Crystal; System; Theory; Remark; Permeation barrier (highest point on the lowest-barrier path through the glass, relative to the free gas) [eV]; Diffusion activation energy E_D (maximum along the most favourable pathway through the glass, measured from the most stable site) [eV]
fluorosilicate glass (SiOF) with 7% F (modelled as Si36F8O68); one Ne atom, at one cell's bottleneck, in a ring of 7 Si and 7 O atoms, centred 2.04 Å from the nearest atom of the undisturbed glass, closest contact Ne to O 2.49 Å; r2SCAN on r2SCAN+rVV10 geometries; "not checked against measurements; the glass is a bond-switching model"; 0.29; 0.35